Task: estimate the r2SCAN+rVV10 result for pyridine adsorbed on clean tungsten (110) surface (1.13 nm² periodic slab model).
Answer: Δμz of the cell on adsorption, with z along the outward normal and positive meaning positive end outward 0.43 e Å, adsorption-induced work function change -0.70 eV, zero-point energy correction to the adsorption energy -0.09 eV and adsorption entropy ΔS_ads at 250 °C and 1 bar, harmonic approximation -197 J/(mol K)

Q: What does r2SCAN+rVV10 give for MoCl5 adsorbed on clean platinum (111) surface (1.07 nm² periodic slab model) (remark: includes a change of the surface's moments; its electronic state is in doubt)?
A: The Δμz of the cell on adsorption, with z along the outward normal and positive meaning positive end outward is -0.15 e Å, the adsorption-induced work function change is 0.26 eV, the zero-point energy correction to the adsorption energy is 0.02 eV and the adsorption entropy ΔS_ads at 250 °C and 1 bar, harmonic approximation is -195 J/(mol K).

Q: What does r2SCAN+rVV10 give for SiH4 adsorbed on amorphous Si2N2O with 1.7 NH2, 3.4 OH and 3.4 NH per nm² (1.18 nm² cell) (remark: one patch of a glass that a learned potential made; the slab has a lower form)?
A: The Δμz of the cell on adsorption, with z along the outward normal and positive meaning positive end outward is -0.02 e Å, the zero-point energy correction to the adsorption energy is 0.05 eV and the adsorption entropy ΔS_ads at 250 °C and 1 bar, harmonic approximation is -113 J/(mol K).

Q: What does r2SCAN+rVV10 give for pyrrole adsorbed on clean copper (111) surface (0.88 nm² periodic slab model)?
A: The Δμz of the cell on adsorption, with z along the outward normal and positive meaning positive end outward is 0.50 e Å, the adsorption-induced work function change is -1.02 eV, the zero-point energy correction to the adsorption energy is 0.01 eV and the adsorption entropy ΔS_ads at 250 °C and 1 bar, harmonic approximation is -148 J/(mol K).

Task: estimate the r2SCAN+rVV10 result for RuO4 adsorbed on Si(100)-2×1:H, with a single H on every dimer atom (1.18 nm² periodic slab model) (remark: a lower, reacted state exists; an electron probably moves on adsorption).
Answer: Δμz of the cell on adsorption, with z along the outward normal and positive meaning positive end outward -0.29 e Å, zero-point energy correction to the adsorption energy 0.00 eV and adsorption entropy ΔS_ads at 250 °C and 1 bar, harmonic approximation -136 J/(mol K)

Q: What does r2SCAN+rVV10 give for dichlorodimethylsilane adsorbed on bare TiN(100) (1.16 nm² cell)?
A: The Δμz of the cell on adsorption, with z along the outward normal and positive meaning positive end outward is -0.37 e Å, the adsorption-induced work function change is 0.54 eV, the zero-point energy correction to the adsorption energy is 0.02 eV and the adsorption entropy ΔS_ads at 250 °C and 1 bar, harmonic approximation is -187 J/(mol K).

Task: estimate the r2SCAN+rVV10 result for MoF6 adsorbed on clean molybdenum (110) surface (1.12 nm² periodic slab model).
Answer: Δμz of the cell on adsorption, with z along the outward normal and positive meaning positive end outward -0.71 e Å, adsorption-induced work function change 1.11 eV, zero-point energy correction to the adsorption energy -0.03 eV and adsorption entropy ΔS_ads at 250 °C and 1 bar, harmonic approximation -154 J/(mol K)

Q: What does r2SCAN+rVV10 give for (ethylcyclopentadienyl)(pyrrolyl)ruthenium adsorbed on β-Si3N4(0001) surface with OH and NH densities of 6.0 and 6.0 nm⁻², respectively (1.50 nm² periodic slab model) (remark: the slab has a lower form)?
A: The Δμz of the cell on adsorption, with z along the outward normal and positive meaning positive end outward is 0.86 e Å, the zero-point energy correction to the adsorption energy is 0.02 eV and the adsorption entropy ΔS_ads at 250 °C and 1 bar, harmonic approximation is -198 J/(mol K).

Q: What does r2SCAN+rVV10 give for MoO2Br2 adsorbed on a-MoO3 with 4.1 OH/nm² (Mo native oxide model) (1.46 nm² periodic slab model) (remark: one patch of a glass that a learned potential made)?
A: The Δμz of the cell on adsorption, with z along the outward normal and positive meaning positive end outward is 0.16 e Å, the zero-point energy correction to the adsorption energy is 0.04 eV and the adsorption entropy ΔS_ads at 250 °C and 1 bar, harmonic approximation is -188 J/(mol K).

Q: What does r2SCAN+rVV10 give for ethanol adsorbed on clean (001) surface of C54-type TiSi2 (1.57 nm² periodic slab model) (remark: the slab has a lower form)?
A: The Δμz of the cell on adsorption, with z along the outward normal and positive meaning positive end outward is 0.52 e Å, the adsorption-induced work function change is -0.60 eV, the zero-point energy correction to the adsorption energy is 0.03 eV and the adsorption entropy ΔS_ads at 250 °C and 1 bar, harmonic approximation is -152 J/(mol K).

Task: estimate the r2SCAN+rVV10 result for methoxo(methyl)bis(methylcyclopentadienyl)hafnium adsorbed on amorphous WO3 with 4.1 OH/nm² (model of the native oxide on W) (1.46 nm² periodic slab model) (remark: one patch of a glass that a learned potential made).
Answer: Δμz of the cell on adsorption, with z along the outward normal and positive meaning positive end outward 0.53 e Å, zero-point energy correction to the adsorption energy 0.12 eV and adsorption entropy ΔS_ads at 250 °C and 1 bar, harmonic approximation -255 J/(mol K)

Task: estimate the r2SCAN+rVV10 result for butanethiol adsorbed on clean ruthenium (0001) surface (1.01 nm² periodic slab model).
Answer: Δμz of the cell on adsorption, with z along the outward normal and positive meaning positive end outward 0.74 e Å, adsorption-induced work function change -1.34 eV, zero-point energy correction to the adsorption energy 0.01 eV and adsorption entropy ΔS_ads at 250 °C and 1 bar, harmonic approximation -194 J/(mol K)

Q: What does r2SCAN+rVV10 give for AsH3 adsorbed on bare Ge(100) in the p(2×2) buckled-dimer reconstruction (1.28 nm² periodic slab model)?
A: The Δμz of the cell on adsorption, with z along the outward normal and positive meaning positive end outward is 0.43 e Å, the zero-point energy correction to the adsorption energy is 0.05 eV and the adsorption entropy ΔS_ads at 250 °C and 1 bar, harmonic approximation is -135 J/(mol K).

Q: What does r2SCAN+rVV10 give for TiCl4 adsorbed on methylated a-SiO2 (SiOCH model) with 2.8 Si-CH3 and 1.4 OH per nm² (1.45 nm² periodic slab model) (remark: one patch of a glass that a learned potential made; the slab may have a lower form)?
A: The Δμz of the cell on adsorption, with z along the outward normal and positive meaning positive end outward is -0.32 e Å, the zero-point energy correction to the adsorption energy is 0.03 eV and the adsorption entropy ΔS_ads at 250 °C and 1 bar, harmonic approximation is -168 J/(mol K).

Task: estimate the r2SCAN+rVV10 result for (2,4-dimethylpentadienyl)(ethylcyclopentadienyl)ruthenium adsorbed on AlN(0001) with 75% of the surface Al atoms bearing NH2 and 25% bearing NH3 (1.00 nm² periodic slab model) (remark: crowded by its periodic images; the polar slab has an unscreened field).
Answer: Δμz of the cell on adsorption, with z along the outward normal and positive meaning positive end outward 0.12 e Å, zero-point energy correction to the adsorption energy 0.01 eV and adsorption entropy ΔS_ads at 250 °C and 1 bar, harmonic approximation -188 J/(mol K)

Task: estimate the r2SCAN+rVV10 result for tricarbonyl(trimethylenemethane)ruthenium adsorbed on amorphous TiO2 surface with an OH density of 4.1 nm⁻² (1.46 nm² periodic slab model) (remark: one patch of a glass that a learned potential made).
Answer: Δμz of the cell on adsorption, with z along the outward normal and positive meaning positive end outward -0.06 e Å, zero-point energy correction to the adsorption energy 0.02 eV and adsorption entropy ΔS_ads at 250 °C and 1 bar, harmonic approximation -177 J/(mol K)